Formula, Space group, Functional, Magnetic moment per atom [μB per atom]
I, C2/m, r²SCAN+D3, 0.00